{"compound": "ZrTa2SnSe8", "space_group": "P2/m, No. 10", "method": "LDA", "remark": "doubtful: it includes the strain energy of another functional's geometry", "formation energy [eV/atom]": -0.79}
{"compound": "CuWO3F2", "space_group": "P21/m", "system": "at 16 GPa", "method": "BEEF-vdW", "largest spin moment on one atom [μB]": 0.683}
{"compound": "Ta2WAl", "space_group": "P4/mmm, No. 123", "method": "PET-MAD-S 1.6 (machine-learned potential)", "lowest optical phonon at the zone centre (negative if imaginary) [cm⁻¹]": 94.51}
{"compound": "TiCo2Si6", "space_group": "P-3m1", "system": "-2% biaxial strain in the (11-20) plane", "method": "r²SCAN", "density of states within about 0.2 eV of the Fermi level [states/eV per atom]": 0.332, "mean in-plane stress, positive in tension [GPa]": -6.228}
{"compound": "Au3Cu", "space_group": "P2_1/m, No. 11", "method": "EAM (force field)", "energy relative to the Pmmn structure [meV/atom]": -1.20}
{"compound": "Sr2WTiO6", "space_group": "C2/m", "system": "-2.4% uniaxial strain along [100]", "method": "PBEsol", "longest distance from O to its first shell of neighbours [Å]": 1.973, "mean transverse strain [%]": 0.723}
{"compound": "Cr2OSeBr2", "space_group": "Pmmn", "system": "at 1 GPa", "method": "rVV10", "volume [Å³/atom]": 20.4}
{"compound": "MgNiSn2O6", "space_group": "R3, No. 146", "system": "magnetic moments reversed on every other (0001) plane", "method": "r2SCAN50", "volume [Å³/atom]": 10.8}
{"compound": "Cu2HgSiS2Se2", "space_group": "Fmm2, No. 42", "method": "PBEsol+D3", "hole mass (harmonic mean over directions) [m_e]": 0.327}
{"compound": "Ga4Al2As3Bi3", "space_group": "P3m1", "method": "SevenNet-0 (machine-learned potential)", "formation energy [eV/atom]": -0.13}
{"compound": "PbTiAs2O8", "space_group": "C2/m, No. 12", "system": "(010)-plane biaxial strain: +1.5%", "method": "MGGAC", "hole mass (harmonic mean over directions) [m_e]": 1.325}
{"compound": "Ru9Ni", "space_group": "P-6m2", "method": "GFN1-xTB (tight binding)", "remark": "without LO-TO splitting", "highest zone-center phonon [cm-1]": 223}
{"compound": "TiSi4C5", "space_group": "R3m, No. 160", "method": "PET-OMat-S (machine-learned potential)", "formation energy [eV/atom]": -0.19}
{"compound": "Y4Ir7Ge6", "space_group": "Im-3m", "method": "PBEsol", "density of states within about 0.4 eV of the Fermi level [states/eV per atom]": 0.385, "shear modulus (Hill average) [GPa]": 106.5, "Young's modulus (Hill average) [GPa]": 265.7, "elastic constant C11 [GPa]": 303.1, "elastic constant C12 [GPa]": 111.5, "elastic constant C44 [GPa]": 114.2}
{"compound": "Mg3HgZn4Se8", "space_group": "P3m1, No. 156", "method": "HSE06", "formation energy [eV/atom]": -0.98}
{"compound": "U2RhMg8", "space_group": "P4/mmm", "method": "r²SCAN", "density of states within about 0.4 eV of the Fermi level [states/eV per atom]": 0.995, "spin polarisation near the Fermi level [%]": 33.80, "largest spin moment on one atom [μB]": 2.785}